Simulation summary

amorphous mixed oxide of indium, gallium and zinc in the atomic proportions 2:1:2, O atom (bonded to 1 In and 3 Zn; 3.50 Å from the defect) at an O vacancy holding two H (charge 0; as two H on metals; the missing O was bonded to 2 In and 2 Zn; nearest metals In at 2.2 Å, In at 2.2 Å, Zn at 2.6 Å, Zn at 3.1 Å and In at 3.7 Å) / r²SCAN (remark: not checked against measurements; a learned potential made the glass; with the core hole its sign may differ) / initial-state O 1s core-level binding energy shift relative to the O average in the defect-free film: 0.10 eV / initial-state ΔBE(O 1s) vs. the same atom without the defect: 0.28 eV